Computed values

We ran r²SCAN + T-matrix and Boltzmann transport on P_{O} in monoclinic HfO2 in #14 (threefold O site, charge +5, P relaxed off the site, like an interstitial beside a vacancy, no free-carrier scattering, averaged over directions) (remark: this method missed its lab check on dopants that give free carriers; the defect's scattering is probably a little low; the host's anharmonic force constants fit less well than usual) and found that its κph (T = 300 K, n_def = 1 × 10¹⁷ cm⁻³) is 13.0 W/(m·K), its phonon thermal conductivity at 300 K and a defect density of 1 × 10¹⁸ cm⁻³ is 12.9 W/(m·K), its κL at 300 K with 1 × 10¹⁹ defects/cm³ is 12.2 W/(m·K), its lattice thermal conductivity κL (300 K, 1e20 defects/cm³) is 8.76 W/(m·K) and its lattice thermal conductivity at 300 K for a defect concentration of 1 × 10²¹ cm⁻³ is 3.99 W/(m·K).
When an In atom (bonded to 5 O and 1 H; to 6 O without the defect; 2.31 Å from the defect) at an O vacancy holding two H (charge 0; as two H on metals; the missing O was bonded to 2 In, 1 Ga and 1 Zn; nearest metals Ga at 1.8 Å, In at 2.2 Å, In at 2.3 Å, Zn at 2.3 Å and In at 3.6 Å) in amorphous InGaZnO4 (cooled at 270 K/ps) is calculated with r2SCAN meta-GGA (remark: not checked against measurements; a learned potential made the glass; with the core hole its sign may differ), the In 1s XPS binding energy shift (initial-state approximation) referenced to the mean of all In sites in the defect-free film is 0.60 eV and the initial-state contribution to the In 1s binding energy shift, referenced to the same atom with no defect present is 0.50 eV.
When the gas-phase protolysis WH2Cp2 + HCl → WH2CpCl + CpH is calculated with PW6B95-D3(BJ)//ωB97X-D3(BJ) (remark: the same calculation in ωB97M-V missed its lab check on transition metals' reaction enthalpies), the enthalpy of reaction at 298 K is 124.8 kJ/mol.
We ran HSE06 ΔSCF on r²SCAN geometries on an In atom (neighbours O at 2.08, 2.13, 2.22 and 2.22 Å; H at 1.84 Å; nearest metal Zn at 2.97 Å; 1.84 Å from the defect) at an O vacancy holding one H (charge +1; as H on metal; the missing O was bonded to 4 In; nearest metals In at 2.0 Å, In at 2.2 Å, In at 2.8 Å, In at 3.0 Å and In at 3.6 Å) in amorphous In-Zn oxide (In:Zn = 5:1) (remark: not checked against measurements; a learned potential made the glass; without the cell's charged background, about 0.2 eV higher per unit of positive charge) and found that its ΔBE(In 3d) relative to the In mean in the defect-free film is 0.46 eV.
We ran optB88-vdW//r²SCAN+rVV10 on the reaction [C4H7O2]* + Hf(NMe2)4 → NMe2* + [C4H7O2]Hf(NMe2)3 (Hf(NMe2)4 = tetrakis(dimethylamido)hafnium) at a full inhibitor layer of butanoic acid (bound by nPrCOOH + OH* → C4H7O2* + H2O; 3.4 per nm²), less one molecule per cell, on a-SiO2 slab with 4.1 surface OH per nm² (1.45 nm² cell) (remark: not checked against measurements; one patch of a glass that a learned potential made; the slab has a lower form) and found that its reaction energy from the separated reactants to the separated products is -0.28 eV.
When the dissociation of adsorbed CH3CH(CH2)CH3 into adsorbed CH3C(CH2)CH3 and H on the Al/Sc-terminated Al3Sc(111) surface is calculated with optB88-vdW//rev-vdW-DF2 (remark: not checked against measurements), the reaction energy E_rxn, non-interacting separate adsorbates is 0.13 eV.
We ran r²SCAN+rVV10 on polar orthorhombic (Pca21) HfO2 with Mg on 9.38% of the cation sites and compensating vacancies on 4.69% of the O sites (stress-free, one quasi-random Hf29Mg3O61 cell) (remark: not checked against measurements) and found that its ε∞ (mean) is 4.54.
When the gas-phase dissociative ionization e⁻ + CH3Br → CH3⁺ + Br + 2 e⁻ is calculated with ωB97M-V//ωB97X-D3(BJ), the thermochemical threshold Eth(0 K) is 12.64 eV.